First-principles data

Si–O bond cleavage in SiH(OH)₂–OSiH₃ (HSQ cluster model) by HF₂⁻ in aqueous solution, 3 additional explicit water molecules, 1 M etchant, associative mechanism | LC-ωPBE-D3(BJ)/SMD//B3LYP-D4 (remark: this method missed its lab check) | Gibbs energy of the reactant complex relative to the separated reactants (25 °C) 14.6 kJ/mol | Gibbs energy of the first transition state relative to the separated reactants (Si-F forms, 25 °C) 45.1 kJ/mol | Gibbs energy of the intermediate relative to the separated reactants (adduct, 25 °C) 32.2 kJ/mol | Gibbs energy of the second transition state relative to the separated reactants (Si-O breaks and H transfer, 25 °C) 38.8 kJ/mol | Gibbs energy of the product complex relative to the separated reactants (25 °C) 14.8 kJ/mol
aqueous cleavage of the Si-O bond of Si(OSiH3)2(OH)-OSiH3 (a cluster model of SiO2) by water (helped by NH4⁺), 3 additional explicit water molecules, 1 M etchant, associative mechanism | PBE0-D3(BJ)/SMD//B3LYP-D4 (remark: this method missed its lab check) | Gibbs energy of the reactant complex relative to the separated reactants (25 °C) 21.0 kJ/mol | Gibbs energy of the first intermediate relative to the separated reactants (adduct, 25 °C) 84.9 kJ/mol | Gibbs energy of the second intermediate relative to the separated reactants (adduct, 25 °C) 80.4 kJ/mol | Gibbs energy of the product complex relative to the separated reactants (25 °C) 27.8 kJ/mol